Calculated properties

Within HSE06, SrMg2As2 in No. 164 is found to have a volume of 25.1 A^3/atom.